First-principles data

| Formula | Space group | Theory | Formation energy [eV per atom] |
|---|---|---|---|
| Pa2H2SeS2 | R-3m | r2SCAN+rVV10 | -1.4 |
| Zn2Ga5Sn | Immm | r2SCAN | 0.1 |
| Rb3BiPu2O9 | P3m1 | r2SCAN | -2.3 |
| RbK2RhCl6 | Pmmn | r2SCAN+rVV10 | -1.7 |
| SrBiAs | P2_1/m | r2SCAN+rVV10 | -0.8 |
| LaRh2PdGa4 | R-3m | r2SCAN | -0.7 |
| Sc(SO4)Cl | P4/nmm | r2SCAN | -2.3 |
| Cs2KSbBr6 | P2_1/c | r2SCAN+rVV10 | -1.5 |
| ZrIrGe | P-62m | r2SCAN | -1.0 |
| KNa2P3O9 | P-1 | r2SCAN | -2.4 |
| Zr4O | R-3 | r2SCAN | -1.2 |
| MoRh8 | I4/mmm | r2SCAN | -0.1 |
| MgNiPtGa | I-4m2 | r2SCAN | -0.6 |
| Sr2NpO4 | Pbam | r2SCAN | -3.3 |
| V2FePd | P4/mmm | r2SCAN | -0.1 |
| DyMgAg | P-62m | r2SCAN | -0.3 |